Calculated properties

Task: estimate the HSEsol result for rhombohedral NbAl8 in R3m, no. 160 (far pair).
Answer: electronic density of states near the Fermi level (within about 0.4 eV) 0.308 states/eV per atom